Simulation summary

crystal; space group; method; remark; magnetic moment [μ_B/atom]
(H₃O)Cl₃·H₂O; Pc; r2SCAN; -; 0.00
cubic barium chloride; Fm3̄m; PBE; -; 0.00
Ag₃HgCl₆; P2₁/c; r²SCAN+rVV10; -; 0.00
Li4Ba3Ti2N6; P21/c; r²SCANh; -; 0.00
NaPd₂H₂; P3̄m1; PBEsol; -; 0.00
ZnW2O4; Fd-3m; r²SCAN+U; -; 0.00
SrLu₂PtO₆; P2₁; PBE; -; 0.00
Ni₂ScSbO₆; R3; r²SCAN+rVV10; -; 0.00
TaNSe; Pmmn; r²SCAN+rVV10; -; 0.00
MnNi₃Al₂; P3̄m1; r2SCAN; -; 0.00
VW₂Mo; Fm3̄m; r2SCAN; -; 0.00
RaB₂O₃F₂; P321; HSE06; -; 0.00
TcOCl₂·2H₂O; C2/m; r²SCAN+rVV10; -; 0.00
MgFeF₄; Cmmm; r²SCAN+U; the magnetic order is undecided; 0.00
Be3N2; P63/mmc; r²SCANh; -; 0.00
Cd5(BO3)3F; Cm; r2SCAN; -; 0.00